{"formula": "PuPtP", "sg": "P63/mmc, hexagonal", "xc": "DFT (r2SCAN)", "bulk modulus K [GPa]": 126}
{"formula": "TiTaAl6", "sg": "P4/mmm, tetragonal", "xc": "DFT (r2SCAN)", "bulk modulus K [GPa]": 129}